First-principles data

We ran r2SCAN+rVV10 on amorphous 61.4SiO2–20.5B2O3–18.1GeO2 (mol%) (remark: a learned potential made the glass; the cells have voids) and found that its vL is 4.60 km/s and its transverse acoustic velocity is 2.74 km/s. We ran r2SCAN+rVV10 on amorphous Si0.67B0.33O1.38N0.303 (remark: a learned potential made the glass) and found that its vL is 6.06 km/s and its transverse acoustic velocity is 3.49 km/s. We ran r2SCAN+rVV10 on amorphous Si0.6Al0.25B0.15O0.863N0.625 (remark: a learned potential made the glass) and found that its vL is 7.78 km/s and its transverse acoustic velocity is 4.45 km/s. When amorphous Si0.56Al0.23B0.21O0.89N0.593 is calculated with r2SCAN+rVV10 (remark: a learned potential made the glass), the vL is 8.07 km/s and the transverse acoustic velocity is 4.67 km/s. When amorphous Si0.55B0.45O0.626N0.766 is calculated with r2SCAN+rVV10 (remark: a learned potential made the glass), the vL is 7.92 km/s and the transverse acoustic velocity is 4.55 km/s. When amorphous 55.5SiO2–39.8ZnO–4.7B2O3 (mol%) is calculated with r2SCAN+rVV10 (remark: a learned potential made the glass), the vL is 5.06 km/s and the transverse acoustic velocity is 2.90 km/s. When amorphous Si55B23Al22 oxynitride with 50% N is calculated with r2SCAN+rVV10 (remark: a learned potential made the glass), the vL is 8.19 km/s and the transverse acoustic velocity is 4.76 km/s. We ran r2SCAN+rVV10 on amorphous 82.4SiO2–17.6B2O3 (mol%) (remark: a learned potential made the glass) and found that its vL is 5.26 km/s and its transverse acoustic velocity is 3.19 km/s.